Simulation summary

At the r2SCAN on HSE06 geometries level, a defect pair of a nitrogen substitutional on oxygen and a missing oxygen atom in rock-salt MgO (charge 0, spin 1/2, about C2v symmetry, nucleus: Mg with 1 N at 2.04 Å and 4 O at 2.04 to 2.13 Å, 3.14 Å from the atom with the most spin, mean of 2 alike) (remark: the isotropic part lacks core polarization) shows a ²⁵Mg Fermi contact term a_iso of -1.68 MHz and an anisotropic ²⁵Mg hyperfine coupling constant b (A∥ = a + 2b) of -1.07 MHz.